Computed values

We ran SCAN+rVV10 on a neutral Zr-on-Hf antisite in Ca2HfZrSb4 in P2/m (32-atom cell, from the pure elements) (remark: doubtful: it includes the strain energy of another functional's geometry) and found that its defect formation energy is -0.46 eV. We ran HISS on monoclinic ordered In₀.₅Ga₀.₅S in C2/c and found that its computed band-gap energy is 1.30 eV.